{"compound": "reconstructed bare monoclinic HfO₂(001) with O then replaced by 2 Br at 0.9 per nm²", "system": "recoil ejection of HfBr from the surface, kick along the outward normal to the group HfBr as a whole with ligands that it shared with its neighbours, which has 4 Hf-O and 1 Hf-Br bonds to the surface and whose Hf lies 1.93 Å below the highest atom, 1.06 nm² cell at 0 K", "method": "HSE06 on r²SCAN geometries", "remark": "not checked against measurements", "energy required to fully detach neutral HfBr without re-optimisation of either fragment [eV]": 18.62}